{"compound": "wurtzite AlP", "system": "+0.8% equibiaxial strain in (0001)", "method": "PET-OMat-S (machine-learned potential)", "mean atomic volume [Å^3/atom]": 21.1}
{"compound": "zinc-blende SiGe", "method": "DFT-PBEsol", "mean atomic volume [Å^3/atom]": 21.2}